When PtNiGeSi (space group Pmm2, no. 25) is calculated with SOGGA, the transverse acoustic velocity v_T in polycrystalline form is 2.353 km/s and the elastic-constant Debye temperature T_D is 331.0 K. We ran PET-OMAD-S (machine-learned potential) on Cs2Li4BrCl5 (space group I-42m, no. 121) and found that its transverse acoustic velocity v_T in polycrystalline form is 1.815 km/s and its elastic-constant Debye temperature T_D is 205.8 K. We ran HSE06 hybrid DFT on Al4NAs2P (space group R3m) and found that its transverse acoustic velocity v_T in polycrystalline form is 3.092 km/s and its elastic-constant Debye temperature T_D is 388.3 K. When ordered AlAs0.2Sb0.8 (space group R3m, no. 160) is calculated with DFT (PBEsol), the transverse acoustic velocity v_T in polycrystalline form is 2.697 km/s and the elastic-constant Debye temperature T_D is 294.4 K. When YCo2Ni2Sn (space group Cmmm, no. 65) is calculated with PET-OMat-S (machine-learned potential), the transverse acoustic velocity v_T in polycrystalline form is 2.763 km/s and the elastic-constant Debye temperature T_D is 369.9 K. When Mn2Fe2PdPt (space group P2/m, no. 10) is calculated with DFT (PBEsol) (remark: not the ground state), the transverse acoustic velocity v_T in polycrystalline form is 2.514 km/s and the elastic-constant Debye temperature T_D is 353.6 K. We ran MACE-MPA-0 (machine-learned potential) on Pt8PdAu3 (space group C2/m, no. 12) and found that its transverse acoustic velocity v_T in polycrystalline form is 1.534 km/s and its elastic-constant Debye temperature T_D is 204.0 K. We ran DFT (PBEsol) on SrAl2Te4 (space group Cccm) and found that its transverse acoustic velocity v_T in polycrystalline form is 1.873 km/s and its elastic-constant Debye temperature T_D is 194.5 K. When CoPt5Cu6 (space group P-62m) is calculated with r2SCAN meta-GGA (remark: doubtful), the transverse acoustic velocity v_T in polycrystalline form is 2.152 km/s and the elastic-constant Debye temperature T_D is 303.8 K. When SbScO3 (space group R3m) is calculated with DFT (PBEsol), the transverse acoustic velocity v_T in polycrystalline form is 2.641 km/s and the elastic-constant Debye temperature T_D is 361.2 K. When Rh4As4SO3 (space group Cm, no. 8) is calculated with DFT (PBEsol), the transverse acoustic velocity v_T in polycrystalline form is 2.911 km/s and the elastic-constant Debye temperature T_D is 399.8 K. When Ca4Mg4Sn3Ge (space group I4mm) is calculated with MACE-MPA-0 (machine-learned potential), the transverse acoustic velocity v_T in polycrystalline form is 2.643 km/s and the elastic-constant Debye temperature T_D is 293.1 K.